Calculated properties

formula  space group  case  theory  remark  result
triclinic Rb2NaMn3F12  P-1  -  r²SCAN+U  the magnetic order is undecided  site magnetic moment (max.) 3.30 Bohr magnetons; Js 0.52 T; min(E_non-FM) − EFM 0.0 meV per magnetic atom
Sr4Cr5O9  Cmmm  -  r²SCAN+rVV10  -  E_form -2.5 eV/atom
Ag3AuO2  C2/m  -  r²SCAN+rVV10  -  V/N 17 Å³ per atom
monoclinic Eu2SiO4  C2/m  gap: HSE06, wavelength: 589, thickness: 500  DFT-r2SCAN  -  computed EP at the smallest direct gap 0.03 eV